{"formula": "BHCl2/Mo(321)", "xc": "detailed balance with unit sticking on RPBE//rev-vdW-DF2", "remark": "the same calculation in rev-vdW-DF2 missed its lab check on binding energies; some starts fell apart, so it may be short-lived", "log10 of the desorption rate constant in s⁻¹ (200 °C)": 2.5, "log10 of the desorption rate constant in s⁻¹ (300 °C)": 5.0, "log10 of the desorption rate constant in s⁻¹ (400 °C)": 6.8}
{"formula": "CH3C(CH3)O/Ru(0001)", "xc": "detailed balance with unit sticking on rev-vdW-DF2", "remark": "this method missed its lab check on binding energies", "log10 of the desorption rate constant in s⁻¹ (200 °C)": 7.0, "log10 of the desorption rate constant in s⁻¹ (300 °C)": 8.9, "log10 of the desorption rate constant in s⁻¹ (400 °C)": 10.3}
{"formula": "SiCl3OH adsorbed on the Si-terminated (112) surface of tetragonal MoSi2", "xc": "detailed balance with unit sticking on rev-vdW-DF2", "remark": "this method missed its lab check on binding energies", "log10 of the desorption rate constant in s⁻¹ (200 °C)": 11.6, "log10 of the desorption rate constant in s⁻¹ (300 °C)": 12.5, "log10 of the desorption rate constant in s⁻¹ (400 °C)": 13.0}